Calculated properties

Within ωB97X-D3(BJ), gaseous GeF3I (name: trifluoroiodogermane) is found to have a distance from central Ge to ligand F of 1.708 angstrom, a R_Ge–I of 2.422 angstrom, a F–Ge–F angle of 107 deg and an angle subtended at Ge by F and I of 112 deg. Within PBEsol with a finer k-mesh on r2SCAN+rVV10 geometries, a shorted capacitor of wurtzite GaN (0001) between C-ended TiC(111) electrodes (8 cation planes thick, rock-salt TiC strained to fit the film, single domain) (remark: the same calculation in HSE06 missed its lab check; an interface reacted; a band edge is near the Fermi level in r2SCAN+rVV10, so carriers may spill into the film; in GaN, electron barriers came out too high and hole barriers too low) is found to have a Schottky barrier for electrons Φ_Bn (P away from the contact) of 0.03 eV, an E_C − E_F at the interface that the polarisation points towards of 1.62 eV, a p-type SBH (polarization away from the interface) of 1.84 eV and a Φ_p (P pointing toward the interface) of 0.25 eV.